First-principles data

When Gd(SH)₂Br [P2₁/m] is calculated with HSE06, the calculated Eg is 3.05 eV.
When Ba2GeF8 [C2/m] is calculated with HSE06, the calculated Eg is 8.50 eV.
When Ge(NH2)2F2 [C2/m] is calculated with HSE06, the calculated Eg is 5.75 eV.
When Hg₂GeS₄ [I4̄2m] is calculated with HSE06, the calculated Eg is 2.08 eV.
When P₂Se [P2₁/m] is calculated with HSE06, the calculated Eg is 0.64 eV.
When HfRhPt₆ [P4/mmm] is calculated with r2SCAN, the calculated Eg is 0.00 eV.
We ran HSE06 on AcPO [Cmcm] and found that its calculated Eg is 0.00 eV.
We ran r2SCAN on Ag₂Au₃Zn₈ [C2/m] and found that its calculated Eg is 0.00 eV.
When La₄Zn₂O [I4/mmm] is calculated with r2SCAN, the calculated Eg is 0.00 eV.
We ran r2SCAN on MoMnP₂ [P6₃/mmc] and found that its calculated Eg is 0.00 eV.
We ran HSE06 on Au₂InTe₃ [Cc] and found that its calculated Eg is 0.00 eV.
When Ce₃Pm₄SmN₈ [R3̄m] is calculated with HSE06 (remark: 4f levels left out), the calculated Eg is 0.00 eV.
When Na₂AgCaF₆ [P1] is calculated with r2SCAN, the calculated Eg is 1.06 eV.
We ran GW (G0W0@r²SCAN) on Ga4GeSb2Se [I-42m] and found that its calculated Eg is 0.69 eV.
When Cr₂O₂BrF [Pmm2] is calculated with HSE06, the calculated Eg is 3.25 eV.
When RbLiSr₂I₆ [R3] is calculated with r²SCAN+rVV10, the calculated Eg is 4.62 eV.